Formula  Space group  Method  Result
Cu2TiHf  Pmmn, No. 59  r2SCAN meta-GGA  electric field gradient V_zz at Hf -3.84 ×10²¹ V/m²; Hf-site field-gradient asymmetry parameter 0.04; modulus of the hafnium nuclear quadrupole coupling e²Qq/h 313 MHz; highest Hf NQR frequency 67.0 MHz; electric field gradient V_zz at Ti 0.38 ×10²¹ V/m²; Ti-site field-gradient asymmetry parameter 0.08
In2ZnMg8  Immm, No. 71  r2SCAN meta-GGA  calculated band gap E_g 0.00 eV
InFeF6  P-31c, No. 163  r²SCAN+U  m* of holes parallel to the (001) plane 14 m0
Pt7Sr2BaB2  R-3m, No. 166  r2SCAN meta-GGA  Ba-5d N(E_F) per eV per Ba atom 0.15; Sr-4d N(E_F) per eV per Sr atom 0.21; Pt-5d N(E_F) per eV per Pt atom 0.13; B-2p N(E_F) per eV per B atom 0.22